Compound & Symmetry & Case & Theory & Result \\
\hline
Mo$_2$W$_2$TaN$_5$ & P$\bar{6}$m2 & neutral Ta vacancy, supercell size: 40 atoms, reference: pure elements & PBE & defect formation enthalpy ΔH$_f$ 1.24 eV \\
Ca$_3$GeO & Imma & - & SevenNet-0 (machine-learned potential) & E$_f$ -1.60 eV/atom \\